When B_Ga at the (111) CTB in gallium antimonide in F$\bar{4}$3m, no. 216 (rotational twin, charge state 0) is calculated with HSE06 on r2SCAN geometries (remark: not checked against measurements), the E$_{seg}$ at the site nearest the fault plane, negative for binding is 0.033 eV and the ΔE$_{seg}$ (most favorable site near the fault, negative = segregation favored) is -0.011 eV.

We ran r²SCAN on Zn on In's site in InGaZnO4 in P2/m (Ga and Zn ordered in rows, charge -1, on the In site with 6 O at 2.15 to 2.21 Å) (remark: such values missed their lab check, which had only other elements) and found that its Zn 2p binding energy shift relative to defect-free bulk in the initial-state approximation (single atom 0.0 Å from the defect centre) is -0.51 eV, its initial-state contribution to the In 3d XPS binding-energy shift from the pristine crystal, averaged over 2 atoms 3.2 Å from the defect centre is -0.38 eV, its initial-state contribution to the In 3d XPS binding-energy shift from the pristine crystal, averaged over 4 atoms 3.3 Å from the defect centre is -0.38 eV and its Zn 2p binding energy shift relative to defect-free bulk in the initial-state approximation (single atom 3.5 Å from the defect centre) is -0.27 eV.

When the initial uptake of tricarbonyl(trimethylenemethane)ruthenium after the inhibitor aniline (100 Pa; a full layer wherever it stays) on bare Co(0001) surface relative to amorphous SiO$_2$ with 4.1 OH nm⁻² (gas-phase precursor at a pressure of 10 Pa) is calculated with transition-state theory on rev-vdW-DF2//r2SCAN+rVV10 (no better than guessing on published processes) (remark: this method missed its lab check on sticking probabilities; first steps on ideal surfaces, not a film's selectivity; one patch of a glass that a learned potential made; the reference surface relaxed to a lower form; the slab has a lower form; this approach missed its lab check on selectivity; uptake on Co(0001) is rough), the log10 of the uptake selectivity for Co(0001) over SiO$_2$ (ratio of rates) at 150 °C is -0.6.

When Ga at a substitutional site in diamond (carbon) (net magnetization 2 μB (q = +1), 1 μB (q = 0)) is calculated with DD-r2SCAN (remark: from an extrapolated curve; such barriers missed their lab check, and real ones can be far lower), the hole capture barrier E$_b$ (classical, CCD, initial charge state q = 0) is 0.00 eV.

We ran rev-vdW-DF2//r2SCAN+rVV10 on the reaction Mo(cht)(CO)3 → Mo(cht)(CO)2* + CO (Mo(cht)(CO)3 = tricarbonyl(cycloheptatriene)molybdenum) on amorphous SiO$_2$ with 4.1 OH/nm² (surface cell area 1.45 nm²) (remark: not checked against measurements; one patch of a glass that a learned potential made; the slab has a lower form) and found that its ΔE, separated reactants → adsorbed products is 0.72 eV, its reaction energy between isolated reactants and isolated products is 0.84 eV and its energy cost of desorbing the volatile by-product is 0.12 eV.

When the reaction Si-CH3 + HF → Si-F + CH4 of one molecule with one Si-CH3 bond in organosilicate glass (SiCOH) with CH3/Si = 1 (Si$_{22}$C$_{22}$O$_{33}$H$_{66}$ model) (scission of one 1.85 Å bond chosen for its low-lying transition state, with 2 O and 2 C around the attacked silicon and 3 H and 1 Si around the leaving carbon, whose other bonds lie 111°, 111° and 113° from it) is calculated with r2SCAN on r2SCAN+rVV10 geometries (remark: the same calculation in r2SCAN+rVV10 missed its lab check on reaction energies; the glass is a bond-switching model), the overall reaction energy from the separated molecule and glass to the reacted glass and gaseous by-product (negative if exothermic) is -1.76 eV.

We ran LAK on F on O's site in a stack of monoclinic ZrO2(010) between TiN(001) electrodes (2.0 Å from the electrode's outer plane at interface 1, at a site bonded to 1 Ti + 2 Zr, 9.2×10¹³ per cm²) (remark: one site in one model) and found that its Bader electrons gained by the electrode from the defect is 0.32 and its Bader effective charge of the F atom (negative = electrons gained) is -0.82 e.

We ran binary-encounter-Bethe (BEB) theory on Hartree-Fock orbitals with an ωB97M-V threshold on gaseous Si(nBu)Cl2 (name: butyldichlorosilicon) (remark: not checked against measurements) and found that its maximum total ionisation cross section by electron impact is 19.4 Å² and its incident electron energy at maximum ionization cross section is 72 eV.

When the reaction Ru(C6H6)(chd)* → Ru(cyclo[CH2CHCHCHCHCH])(C6H6)* + H* on Ru(0001) precovered with 7.5 O per nm² (1.59 nm² cell, chd: 1,3-cyclohexadiene) is calculated with RPBE//rev-vdW-DF2, the ΔΔE_TS (covered − clean, each vs. gas phase) is 0.47 eV.

We ran transition-state theory on ωB97M-V//r2SCAN+rVV10 on H2 adsorbed on a full inhibitor layer of butanal (bound by butanal + H* → C4H9O*; 3.0 per nm²) on hydroxylated m-ZrO$_2$($\bar{1}$11) with 4.5 bridging OH/nm² (surface cell area 1.33 nm²) (remark: r2SCAN+rVV10 missed its lab check on layers' densities and losses; the reference surface relaxed to a lower form) and found that its decadic logarithm of the molecular desorption rate constant in s⁻¹ at 150 °C is 12.9, its decadic logarithm of the molecular desorption rate constant in s⁻¹ at 350 °C is 13.1 and its decadic logarithm of the molecular desorption rate constant in s⁻¹ at 450 °C is 13.1.

We ran r2SCAN+rVV10 on the band of the symmetric N-H stretch of weakly hydrogen-bonded NH2 bonded to Si (2 modes per cell) at the reacting site before the step N-H* + SiMe3Cl → N-SiMe2Cl* + CH4 on β-Si3N4(0001) with 6.0 NH2 and 6.0 NH per nm² (1.5 nm² cell) (remark: such values missed their lab check in r2SCAN+rVV10) and found that its intensity-weighted average harmonic wavenumber is 3498 cm^-1 and its vibrational wavenumber in the harmonic approximation with hydrogen exchanged for deuterium is 2529 cm^-1.

We ran rev-vdW-DF2 on r2SCAN+rVV10 geometries on one Ta atom on a free-standing 1H-WS$_2$ monolayer with an S tetravacancy, two adjacent sites vacant in both the top and bottom faces (remark: not checked against measurements; leaving the opening costs more) and found that its permeation barrier across the sheet, referenced to the landing site is 2.58 eV.

When gaseous c-C4F6 (name: hexafluorocyclobutene) is calculated with CCSD(T)//ωB97X-D3(BJ), the VIE is 11.80 eV, the adiabatic ionization potential is 11.20 eV and the EA_adiab is 0.56 eV.

When a substitutional nitrogen impurity (N_O) in amorphous In-Ga-Zn-O of composition In:Ga:Zn = 5:1:6 (O site, d(O–In) = 1.99, 2.19, 2.20, 2.24 Å in the pristine structure) is calculated with HSE06 (relaxed in HSE06) (remark: a learned potential made the glass; not checked against measurements, and a related check on crystals missed; one site in one model), the reaction energy E$_r$ for occupying the vacant O site from ½N$_2$ (charge state going from 0 to -1, electron chemical potential at the CBM, negative if downhill) is 0.81 eV and the reaction energy E$_r$ for occupying the vacant O site from ½N$_2$ (charge state going from +2 to -1, electron chemical potential at the CBM, negative if downhill) is 0.79 eV.

When interstitial Te inside the layer in free-standing monolayer 2H-WTe2 is calculated with rev-vdW-DF2 (remark: the same atoms are lower as another defect; not checked against measurements), the formation energy for q = 0 with μ_Te = E(bulk Te) is 3.59 eV.

We ran LAK on r2SCAN geometries on an O atom (bonded to 2 Ga and 1 Zn; 3.60 Å from the defect) at interstitial H (charge +1; as a hydroxyl; nearest metals Ga at 2.4 Å, Ga at 2.5 Å, Zn at 2.8 Å, Zn at 2.9 Å and Zn at 3.3 Å) in amorphous Ga-Zn oxide (Ga:Zn = 2:1) (remark: such values missed their lab check; a learned potential made the glass; includes a lasting rearrangement of the glass) and found that its ¹⁷O QCC (C_Q) is 3.75 MHz.